Calculated properties

At the SCAN level, orthorhombic Rb₂AgInBr₃Cl₃ (space group Fmm2, no. 42) (remark: doubtful: it includes the strain energy of another functional's geometry) shows an energy of mixing from Rb2AgInBr6 and Rb2AgInCl6 in the Fm-3m structure of 4.236 meV/atom.